DFT results

gas-phase dissociation Ni(C2Me2)(CO)2 → Ni(C2Me2)(CO) + CO, C2Me2: 2-butyne / B2GP-PLYP-D3(BJ)//ωB97X-D3(BJ) (remark: not checked against measurements) / energy required to break the bond at T = 0 K 1.83 eV
reaction BH3(PH3)(g) → BH3(g) + PH3(g) / CCSD(T)//ωB97X-D3(BJ) (remark: not checked against measurements) / energy required to break the bond at T = 0 K 0.90 eV
gas-phase dissociation NHEt → MeCH=NH + H, parent molecule: ethylaminyl radical / r2SCAN-D4//ωB97X-D3(BJ) (remark: not checked against measurements) / energy required to break the bond at T = 0 K 1.29 eV
dissociation of CrO2Cl(NH2) into CrOCl(NH2) and O in the gas phase / PBE0-D3(BJ)//ωB97X-D3(BJ) (remark: not checked against measurements; the double hybrid and the other functionals disagree) / energy required to break the bond at T = 0 K 4.07 eV
gas-phase dissociation SiCl2(NEt2) → SiCl(NEt2) + Cl / B2GP-PLYP-D3(BJ)//ωB97X-D3(BJ) (remark: not checked against measurements) / energy required to break the bond at T = 0 K 2.68 eV
gas-phase dissociation PH(NMe2) → PH + NMe2 / CCSD(T)//ωB97X-D3(BJ) (remark: not checked against measurements) / energy required to break the bond at T = 0 K 2.90 eV
gas-phase dissociation W(iPr)Cl5 → WCl5 + iPr / r2SCAN-D4//ωB97X-D3(BJ) (remark: not checked against measurements) / energy required to break the bond at T = 0 K 0.77 eV
dissociation of CClBr3 into CBr3 and Cl in the gas phase / CCSD(T)//ωB97X-D3(BJ) (remark: not checked against measurements) / energy required to break the bond at T = 0 K 2.89 eV
gas-phase dissociation HfCl4(PMe3) → HfCl3(PMe3) + Cl / B2GP-PLYP-D3(BJ)//ωB97X-D3(BJ) (remark: not checked against measurements) / energy required to break the bond at T = 0 K 5.15 eV
dissociation of CFBr3 into CFBr2 and Br in the gas phase / CCSD(T)//ωB97X-D3(BJ) (remark: not checked against measurements) / energy required to break the bond at T = 0 K 2.50 eV
the gas-phase dissociation MeNHNH2 → NHMe + NH2, parent molecule: methylhydrazine / CCSD(T)//ωB97X-D3(BJ) (remark: not checked against measurements) / energy required to break the bond at T = 0 K 2.66 eV
gas-phase dissociation 1-C4F8 → C2F5 + C2F3, parent molecule: octafluoro-1-butene / B2GP-PLYP-D3(BJ)//ωB97X-D3(BJ) (remark: not checked against measurements) / energy required to break the bond at T = 0 K 4.51 eV
gas-phase dissociation MnCp2 → MnCp + Cp / B2GP-PLYP-D3(BJ)//ωB97X-D3(BJ) (remark: not checked against measurements; a ground state's spin is unsure) / energy required to break the bond at T = 0 K 2.78 eV
gas-phase dissociation Rh(MeCp)(C2H4)2 → Rh(MeCp)(C2H4) + C2H4 / r2SCAN-D4//ωB97X-D3(BJ) (remark: not checked against measurements) / energy required to break the bond at T = 0 K 1.78 eV
dissociation of MnOBr into MnBr and O in the gas phase / CCSD(T)//ωB97X-D3(BJ) (remark: not checked against measurements) / energy required to break the bond at T = 0 K 3.94 eV
the gas-phase dissociation SiMe2(SH) → SiMe2 + SH / PBE0-D3(BJ)//ωB97X-D3(BJ) (remark: not checked against measurements) / energy required to break the bond at T = 0 K 3.06 eV